Calculated properties

triclinic ordered GeSe0.25S0.75 [No. 2], substitutional As on the Se site, ordered phase of the alloy; HSE06; dNN(As–Ge) at q = 0: 2.49 angstrom; As displacement from the ideal lattice site, charge state 0: 0.10 angstrom; dNN(As–Ge) at q = -1: 2.51 angstrom; As displacement from the ideal lattice site, charge state -1: 0.14 angstrom